Relaxed structures from a DFT study of a Si vacancy near the interface of HfO2/SiO2 on Si(110)

They can include metastable forms and reference structures, such as a clean host or a free molecule. Learned potentials proposed many of the starting structures, and made any amorphous part.

A periodic cell (H8Hf68O260Si243), relaxed in HSE06:
579
Lattice="10.8885 11.549 0 -10.8885 11.549 0 -0.6497 0.8591 35.8661" pbc="T T T"
Si 2.638 9.811 0.054
Si -4.081 7.872 0.23
Si 2.414 17.385 0.19
Si -2.755 5.891 0.298
Si 6.695 7.865 0.264
Si -8.321 9.866 0.258
Si -2.943 9.973 0.276
Si 7.895 9.972 0.326
Si 1.172 19.446 0.333
Si -4.118 15.448 0.435
Si 6.803 15.464 0.379
Si -2.849 17.466 0.362
Si 1.271 11.678 0.518
Si -4.362 11.859 0.512
Si 6.516 11.886 0.504
Si -2.765 13.535 0.537
Si 2.611 13.619 0.455
Si -8.21 13.721 0.538
Si 1.141 15.442 0.53
Si -9.628 11.811 0.587
Si 8.139 13.55 0.551
Si 1.887 4.325 1.051
O 1.039 7.425 1.127
Si 5.16 7.671 2.11
Si 3.861 9.654 2.138
Si 3.956 17.432 2.083
Si 3.731 5.612 2.228
Si -5.521 7.801 2.152
Si -6.959 9.684 2.217
Si -1.466 9.733 2.19
Si -1.511 5.847 2.32
Si -0.111 7.728 2.298
Si 5.368 15.526 2.279
Si -1.528 17.455 2.327
Si -0.157 19.405 2.299
Si -1.554 21.337 2.255
Si -1.324 2.081 2.386
Si -5.635 11.602 2.416
Si -0.061 11.622 2.428
Si 5.173 11.627 2.355
Si -6.879 13.546 2.443
Si -1.401 13.551 2.414
Si 3.948 13.623 2.368
Si -5.517 15.463 2.368
Si -0.166 15.528 2.439
Si -0.001 4.038 2.456
Si 10.795 11.648 2.467
Si -4.225 7.802 4.144
Si 6.55 7.755 4.1
Si 2.613 17.46 4.108
Si -2.86 5.888 4.231
Si -8.285 9.704 4.196
Si -2.804 9.685 4.165
Si 2.583 9.692 4.158
Si 7.957 9.691 4.165
Si -4.168 11.609 4.238
Si 6.667 11.659 4.184
Si 8.046 13.604 4.211
Si 6.676 15.524 4.229
Si -2.878 17.459 4.234
Si 1.209 19.364 4.214
Si 2.588 5.863 4.29
Si 1.204 7.787 4.254
Si -9.616 11.639 4.32
Si 1.277 11.639 4.298
Si -8.32 13.606 4.302
Si -2.85 13.561 4.261
Si 2.563 13.619 4.261
Si -4.18 15.508 4.275
Si 1.234 15.556 4.297
Si 1.21 3.977 4.435
Si -5.574 7.81 6.081
Si 5.297 7.807 6.095
Si -6.921 9.729 6.122
Si -1.499 9.719 6.138
Si 3.962 9.735 6.087
Si -5.559 11.65 6.135
Si 5.31 11.675 6.107
Si 3.952 13.603 6.148
Si 5.301 15.527 6.132
Si -1.516 17.459 6.15
Si 3.94 17.451 6.082
Si -0.138 19.363 6.148
Si -1.549 21.257 6.111
Si -1.527 2.025 6.182
Si -1.513 5.894 6.161
Si 3.955 5.887 6.189
Si -0.134 7.803 6.18
Si 10.717 11.638 6.152
Si -0.137 11.65 6.155
Si -6.916 13.584 6.173
Si -1.485 13.588 6.182
Si -5.571 15.514 6.168
Si -0.146 15.539 6.208
Si -0.181 3.956 6.296
Si -4.262 7.817 8.024
Si 6.627 7.816 8.026
Si 2.611 9.75 8.039
Si -9.657 11.66 8.02
Si 1.251 11.666 8.022
Si 6.635 11.671 8.047
Si -2.891 5.908 8.052
Si 2.595 5.881 8.12
Si 1.257 7.827 8.075
Si -8.285 9.75 8.055
Si -2.893 9.733 8.052
Si 7.987 9.734 8.052
Si -4.231 11.676 8.064
Si -8.297 13.591 8.079
Si -2.86 13.601 8.107
Si 2.589 13.608 8.063
Si 7.997 13.594 8.104
Si -4.223 15.519 8.085
Si 1.228 15.531 8.128
Si 6.647 15.525 8.06
Si 2.597 17.446 8.05
Si -2.884 17.459 8.051
Si 1.244 19.384 8.054
Si 1.229 3.963 8.18
Si -1.456 5.932 9.905
Si -5.632 7.825 9.942
Si 5.258 7.819 9.948
Si -0.17 11.661 9.857
Si -1.456 17.485 9.905
Si -0.178 23.213 9.861
Si -1.476 2.055 10.007
Si -0.119 7.853 9.971
Si -6.968 9.764 10.024
Si -1.517 9.75 9.962
Si 3.919 9.758 10.016
Si -5.606 11.687 9.969
Si 5.27 11.685 9.957
Si -6.984 13.615 10.029
Si -1.458 13.606 10.01
Si 3.902 13.622 10.014
Si -5.569 15.507 10.016
Si 5.312 15.515 9.997
Si 3.924 17.421 10.02
Si -0.121 19.405 9.963
Si -1.522 21.302 9.96
Si -0.151 4.002 10.092
Si 3.93 5.863 10.066
Si -0.142 15.559 10.062
Si -9.759 11.678 11.747
Si 1.133 11.676 11.744
Si -2.793 5.947 11.787
Si -4.177 7.827 11.768
Si 6.714 7.827 11.772
Si -4.205 11.714 11.839
Si 6.674 11.712 11.827
Si 2.379 13.662 11.844
Si -4.017 15.515 11.803
Si 6.864 15.519 11.789
Si -2.791 17.496 11.788
Si 1.25 7.809 11.885
Si -2.844 9.77 11.918
Si 8.043 9.772 11.918
Si -8.51 13.661 11.856
Si 1.25 19.362 11.877
Si 2.553 5.883 12.008
Si -8.364 9.789 11.957
Si 2.525 9.785 11.953
Si -2.767 13.552 11.967
Si 8.107 13.551 11.963
Si 2.555 17.436 11.976
Si 1.039 4.011 12.142
Si 1.042 15.565 12.119
Si -5.498 15.604 13.527
Si 5.385 15.604 13.516
Si -5.725 11.935 13.584
Si 5.16 11.932 13.578
Si -7.037 13.847 13.595
Si 3.85 13.846 13.586
Si -5.497 7.967 13.665
Si 5.393 7.966 13.671
Si -6.788 9.878 13.726
Si 4.099 9.876 13.725
Si -0.133 11.674 13.685
Si -0.138 23.228 13.686
Si -1.61 5.951 13.792
Si 4.089 5.961 13.802
Si -0.082 7.741 13.785
Si -1.398 9.65 13.823
Si -1.604 17.502 13.791
Si 4.086 17.51 13.781
Si -0.079 19.293 13.783
Si -1.397 21.202 13.823
Si -1.675 1.862 14.094
Si -0.449 3.95 14.143
Si -1.665 13.41 14.1
Si -0.443 15.502 14.136
O 1.226 11.835 14.657
O -9.67 11.854 14.659
H -5.001 12.177 14.831
H 5.898 12.171 14.818
H -2.603 6.155 14.883
O -4.533 8.318 14.947
H -2.596 17.704 14.884
O 6.356 8.317 14.954
O -7.577 14.288 15.123
O 3.306 14.287 15.113
O 0.814 7.765 15.195
O -5.238 15.46 15.194
O 5.642 15.465 15.185
O 0.816 19.321 15.195
O 3.53 5.434 15.291
O -2.145 9.319 15.261
O 3.517 16.982 15.268
O -2.143 20.865 15.262
O -7.036 9.671 15.353
O 3.847 9.674 15.352
O -2.645 13.002 15.389
O 8.241 13 15.387
O 0.231 15.758 15.649
O 0.226 4.202 15.655
Si -6.761 15.539 15.838
Si 4.117 15.543 15.826
Si -3.618 9.216 15.921
Si 7.273 9.214 15.925
O -4.039 10.776 16.116
O 6.852 10.773 16.118
Si -9.64 11.522 16.226
Si 1.245 11.512 16.226
O 0.421 10.129 16.365
O 0.426 21.687 16.359
Si 0.909 8.601 16.564
Si -3.274 12.124 16.623
Si 7.616 12.123 16.623
Si 0.91 20.158 16.563
Si -7.452 9.89 16.875
Si 3.432 9.884 16.876
O -8.192 11.332 16.896
O 2.689 11.325 16.907
O -10.376 12.678 17.017
O 0.503 12.675 17.003
Si -0.159 4.482 17.187
O 2.405 8.657 17.175
Si -0.152 16.037 17.183
O 2.406 20.215 17.177
O -1.513 5.367 17.348
O -3.705 8.48 17.339
O 7.187 8.479 17.344
O -1.505 16.922 17.35
O -6.827 15.439 17.427
O 4.048 15.446 17.415
O -4.351 12.964 17.523
O 6.535 12.964 17.515
O -2.101 11.649 17.636
O 8.789 11.654 17.639
O -0.06 8.022 17.689
O -0.062 19.585 17.689
O -0.489 3.146 18.024
O 1.022 5.242 17.993
O -0.483 14.698 18.017
O 1.031 16.799 17.985
O -6.376 9.916 18.083
O 4.508 9.905 18.084
Si 0.474 1.922 18.395
Si 0.47 13.465 18.384
O -3.854 5.89 18.636
O -3.846 17.441 18.644
Si -2.266 5.754 18.7
Si -2.257 17.309 18.703
O -8.965 13.874 19.007
O 1.923 13.858 18.994
Si -4.379 13.363 19.102
Si 6.508 13.362 19.094
O -1.922 7.329 19.152
Hf -4.045 7.945 19.17
Si -0.424 7.999 19.238
O -1.916 18.883 19.158
Hf -4.042 19.497 19.176
Si -0.42 19.561 19.241
O -3.596 14.73 19.34
O 7.288 14.732 19.329
Hf -7.245 15.274 19.338
Hf 3.638 15.271 19.329
Hf -1.779 11.134 19.49
Hf 9.116 11.149 19.496
O -0.11 1.019 19.641
Si 1.222 5.532 19.595
Si -6.673 9.507 19.644
Si 4.211 9.494 19.645
O -0.112 12.558 19.629
Si 1.228 17.093 19.587
O -6.124 7.932 19.667
O 4.764 7.921 19.671
O 5.001 13.615 19.739
O 2.808 5.569 19.812
O -5.885 13.618 19.75
O 2.815 17.127 19.807
O -3.188 9.635 19.872
O 7.707 9.638 19.871
O 0.561 6.971 19.991
O -0.528 9.438 19.97
O -3.629 12.177 19.966
O 7.258 12.179 19.958
O 0.57 18.533 19.985
O -0.524 21 19.973
O -1.911 4.993 20.085
O -8.164 9.825 20.117
O 2.723 9.814 20.126
O -1.904 16.543 20.085
O 0.553 4.363 20.482
O 0.561 15.92 20.467
O 4.997 16.341 20.497
O -5.885 16.352 20.498
Hf -3.914 4.565 20.715
O -5.667 10.163 20.72
O 5.221 10.151 20.715
Hf -3.908 16.12 20.719
O -4.206 6.729 20.999
O -4.2 18.286 21.008
Hf -9.301 13.05 21.078
Hf 1.597 13.018 21.056
O -7.902 14.526 21.129
O 2.984 14.506 21.112
Hf 4.479 6.662 21.419
Hf 4.468 18.212 21.402
O -1.867 11.301 21.528
O 9.014 11.314 21.535
Hf -3.993 10.789 21.598
Hf 6.897 10.781 21.586
O 3.159 12.045 21.791
O -7.737 12.061 21.78
Hf -0.813 4.681 21.926
Hf -0.804 16.21 21.917
O 3.076 7.985 22.024
O -10.187 11.236 21.998
O 0.706 11.21 21.986
Hf -6.314 13.679 21.976
Hf 4.578 13.669 21.962
O 3.077 19.547 22.018
O -1.363 7.467 22.096
Hf -8.422 10.031 22.125
Hf 2.471 10.012 22.137
O -4.516 14.64 22.067
O 6.376 14.628 22.057
O -1.358 19.041 22.105
Hf -0.914 9.448 22.233
Hf -0.919 21.02 22.241
O -2.832 5.047 22.518
O -2.819 16.602 22.515
O -3.123 9.226 22.579
O 7.763 9.234 22.586
O -5.251 12.037 22.629
O 5.651 12.031 22.622
O -1.455 2.902 22.703
O -1.466 14.442 22.7
O 1.003 2.184 22.846
O 3.382 5.598 22.79
Hf -3.177 7.144 22.798
O 0.983 13.725 22.8
O 3.37 17.159 22.778
Hf -3.165 18.696 22.804
O 0.932 8.798 22.945
O 0.932 20.367 22.933
O 0.5 5.573 22.988
O 0.497 17.127 22.968
O -5.304 7.418 23.076
O 5.591 7.416 23.095
Hf -0.781 12.442 23.229
Hf 10.13 12.457 23.268
Hf 1.754 18.561 23.435
Hf 1.768 6.996 23.451
O -7.123 10.07 23.736
O -7.146 14.466 23.725
O 3.736 14.47 23.699
O 3.771 10.045 23.752
Hf -3.331 14.476 23.757
Hf 7.559 14.485 23.753
O -1.13 10.506 23.893
O -2.683 12.546 23.877
O 8.23 12.565 23.925
O -1.122 22.07 23.907
O 5.954 16.27 24.441
O -4.928 16.266 24.455
Hf -6.891 16.418 24.53
Hf 3.986 16.407 24.504
Hf -6.037 8.529 24.577
Hf 4.87 8.518 24.611
O -4.626 10.162 24.625
O 6.264 10.158 24.643
Hf -5.948 11.714 24.58
Hf 4.944 11.707 24.566
O -2.581 6.767 24.744
Hf 1.87 13.879 24.711
O 3.322 7.132 24.83
O -4.85 13.449 24.82
O 6.035 13.452 24.804
Hf -8.998 13.883 24.756
O -2.584 18.305 24.752
O 3.304 18.708 24.818
O -10.705 12.744 25.044
O 0.162 12.729 25
O 3.099 12.374 25.235
O 2.049 15.862 25.227
O 2.075 4.315 25.272
O -7.779 12.373 25.282
O 0.642 18.392 25.338
O 0.672 6.822 25.368
Hf -2.64 10.553 25.425
Hf 8.258 10.591 25.446
O -2.967 3.564 25.646
O -2.955 15.1 25.65
Hf -3.777 5.495 26.004
O -5.057 7.132 25.974
O -1.206 9.242 26.021
Hf -3.765 17.027 26.015
O -5.045 18.674 26.004
O -1.231 20.8 26.028
Hf -1.108 7.361 26.108
Hf -1.125 18.923 26.117
O -6.432 9.284 26.528
O -2.027 12.05 26.469
O 8.904 12.062 26.508
O 4.461 9.262 26.567
O -5.668 11.852 26.636
O 5.203 11.851 26.618
O 3.855 16.99 26.613
O 3.885 5.44 26.663
Hf 6.427 13.94 26.745
Hf 1.745 5.7 26.813
Hf -4.447 13.918 26.763
Hf 1.703 17.25 26.764
O -9.295 13.669 26.93
O 1.556 13.665 26.863
Hf -0.135 12.119 27.045
O -3.565 9.883 27.101
O 7.321 9.933 27.116
Hf -10.994 12.146 27.1
O 4.397 14.156 27.207
O -2.317 6.164 27.303
O 1.686 10.897 27.332
O -6.473 14.149 27.262
O -2.343 17.74 27.326
Hf -6.513 7.39 27.393
O -9.177 10.898 27.386
Hf -7.664 12.417 27.438
Hf 3.205 12.419 27.384
O -4.652 15.85 27.426
O 6.206 15.871 27.404
Hf 4.42 7.38 27.454
O 0.145 4.719 27.625
O 2.409 7.567 27.592
O 0.093 16.292 27.556
O 2.373 19.124 27.554
Hf -5.243 10.25 27.879
Hf 5.638 10.26 27.894
O -0.165 7.468 27.981
O -0.181 19.043 27.985
Hf 1.087 9.101 28.219
Hf 1.089 20.645 28.267
Hf 4.357 15.806 28.391
O 2.415 16.161 28.439
O -0.434 1.862 28.51
O 2.465 4.609 28.502
O -0.514 10.485 28.524
O -4.004 13.146 28.497
O 6.893 13.18 28.478
O -0.458 13.368 28.466
Hf -6.477 15.796 28.451
O -0.471 22.069 28.593
Hf 0.988 14.67 28.693
Hf 1.033 3.13 28.785
O -5.75 8.587 28.891
O 5.21 8.587 28.941
Hf -1.144 5.736 28.971
O -6.608 11.502 29.021
O 4.251 11.511 28.975
Hf -1.168 17.331 28.991
O -5.965 17.68 29.03
O 4.841 17.688 28.98
O 2.606 13.469 29.221
O -8.272 13.442 29.324
O -2.663 4.682 29.694
O -2.755 11.34 29.788
O 8.168 11.385 29.783
O -2.668 16.271 29.772
Si -1.281 10.72 29.942
O 1.751 9.109 30.002
Si -3.529 12.744 29.977
Si 7.365 12.767 29.96
O 1.762 20.547 30.049
Si -1.234 22.364 30.005
O 0.172 16.029 30.113
O 0.199 4.454 30.237
O -6.182 14.907 30.345
O 4.647 14.947 30.301
Hf 4.131 12.812 30.512
O -1.247 6.824 30.614
Hf -5.601 7.326 30.568
Hf 5.334 7.323 30.633
Hf -6.759 12.745 30.606
O -2.531 13.825 30.616
O -1.274 18.481 30.587
O -3.725 7.787 30.672
O -1.49 9.319 30.654
O 8.332 13.842 30.652
O 6.042 12.532 30.844
O -1.437 20.993 30.776
O -0.309 11.609 30.87
O -4.832 12.519 30.897
O -3.717 19.467 30.919
O -0.282 23.355 30.865
Si -2.762 3.841 31.056
Si -2.709 15.36 31.093
Si -2.21 7.981 31.157
Si -2.151 19.639 31.27
O 3.852 8.322 31.404
O -6.906 8.503 31.416
Si 2.285 8.63 31.464
Si 2.386 20.127 31.494
O 0.451 13.992 31.567
Si -5.659 15.65 31.746
Si 0.065 15.564 31.679
Si 5.152 15.699 31.703
O -5.956 17.209 31.711
O 4.81 17.249 31.676
Si -0.026 4.153 31.843
O 6.741 15.549 31.849
O 0.449 2.598 31.945
O 1.417 7.346 31.916
O -4.072 15.464 31.939
O 1.8 18.682 31.924
O -1.609 4.25 32.128
O 3.375 11.954 32.071
Si -0.138 12.58 32.127
O -1.478 15.721 32.112
O -7.53 11.826 32.156
Si -11.022 12.648 32.227
O 2.001 9.755 32.573
O 1.147 16.284 32.629
O 1.934 21.177 32.62
O -2.331 8.077 32.768
O -6.445 14.717 32.844
O 4.421 14.749 32.814
O 0.755 5.116 32.898
O -1.537 12.728 32.918
O -2.103 19.742 32.883
O 9.32 12.671 32.965
Si 2.376 11.227 33.088
O 0.978 12.03 33.143
Si 0.696 6.737 33.233
Si -8.571 11.099 33.156
O -9.932 11.954 33.177
Si 1.314 17.809 33.178
O -0.167 18.194 33.652
Si -1.364 7.571 33.94
Si -1.339 19.161 34.149
Si 4.398 14.63 34.441
O 1.467 7.471 34.545
Si -1.923 12.693 34.481
Si 8.967 12.663 34.532
Si -6.501 14.61 34.472
O 2.291 17.995 34.474
O 2.926 11.105 34.614
O -0.722 8.867 34.738
O -8.107 10.915 34.711
O -2.729 11.319 34.81
H -5.631 8.655 34.907
H 5.227 8.669 34.881
O 8.179 11.286 34.893
O -2.739 14.026 34.922
O 8.148 14.003 34.941
O 2.862 14.604 34.937
O -2.264 6.688 34.967
O -5.827 13.229 35.007
O 5.111 13.268 34.973
O -8.041 14.613 34.962
O -5.747 15.947 35.008
O 5.159 15.968 34.966
O -2.387 18.297 35.018
O -0.653 20.342 35.024
O -0.52 1.216 35.291
O -0.543 12.739 35.273
H -0.445 16.133 35.251
Si 0.754 8.681 35.441
H 0.678 5.72 35.67
